First-principles data

compound & case & method & remark & result \\
\hline
dimerized Si(100) (2×1) fully covered by OH/H pairs, one per dimer, with the OH groups in line along one side of the row & Cl atom (bonded to Si of the surface) of reacted SnCl4 (split into Cl3Sn (on Si) and Cl (on Si)), surface concentration Γ = 0.85 nm⁻² & r2SCAN+rVV10 & the surface is metastable, as it has a lower form; other products may be lower & bond length Cl-Si (to the surface) 2.08 Å; height above the adsorbate-free surface's top heavy atom 0.0 Å \\
Si$_{0.5}$Ge$_{0.5}$(100)(2×1) surface with one hydrogen atom bonded to each end of every dimer & Cl atom (in Cl3Si; bonded to Si; one of 3 alike) of the adsorbed product of the step Si-H* + SiCl4 → Si-SiCl3* + HCl, surface concentration Γ = 0.82 nm⁻² & r2SCAN+rVV10 & one random arrangement of the alloy; the product may have lower forms & bond length Cl-Si 2.05 Å; height above the adsorbate-free surface's top heavy atom 3.0 Å \\